Simulation summary

Crystal; Case; Theory; Remark; Result
parallel-aligned 2L GaSe under interlayer sliding from AbbA-BccB to AbbA-CaaC stacking; vertical pressure Pz = 2 GPa, site labels in bottom-up order, uppercase anions; rev-vdW-DF2; "not checked against measurements; sensitive to the choice of valence shells"; "barrier height along the sliding path 32.29 meV per unit cell; sliding energy barrier per unit area 2.606 meV/Å²; maximum interfacial shear stress between the sliding layers 597 MPa"
an antiparallel bilayer of SnS2 sliding from AbC AcB to AbC BaC stacking; under a vertical pressure of 2 GPa, sites lettered from the bottom, anions in capitals; optB86b-vdW; "not checked against measurements; this method probably binds layers somewhat too strongly"; "barrier height along the sliding path 38.61 meV per unit cell; sliding energy barrier per unit area 3.311 meV/Å²"
bilayer MoSSe along the AbA BcB → AbA CaC sliding path (bottom layer S-Mo-Se, top layer Se-Mo-S, read upward); vertical pressure Pz = 2 GPa, site labels in bottom-up order, uppercase anions; rev-vdW-DF2; "not checked against measurements; sensitive to the choice of valence shells"; "barrier height along the sliding path 27.54 meV per unit cell; sliding energy barrier per unit area 3.052 meV/Å²; maximum interfacial shear stress between the sliding layers 826 MPa"